DFT results

PBEsol on rescaled r2SCAN geometries run on TiC (Fm-3m, cubic), one F atom captured by the Ti monovacancy, F at Ti vacancy, 5 Ti and 2 C neighbours, host C displaced off lattice sites, vacancy formation included, F from HF releasing H2, elemental Ti reference (remark: not checked against measurements) finished: solution energy (without zero-point energy) = 4.28 eV, solution energy (with zero-point energy from r2SCAN) = 4.22 eV
DD-PBE0 on r2SCAN geometries run on platinum interstitial in amorphous Al2O3, q = +2, midgap Fermi level, mean over the most stable site in each supercell (remark: not checked against measurements; a learned potential made the glass) finished: solution energy (against a free Pt atom) = -2.03 eV